HSE06+D3(BJ) predicts that AuO2F6 (P-1) (at 3 GPa) has a largest atomic spin magnetic moment of 0.313 μB.
GGA-PBEsol predicts that Ag2Al2SSe3 (C2) has a ΔHf of -0.62 eV atom⁻¹.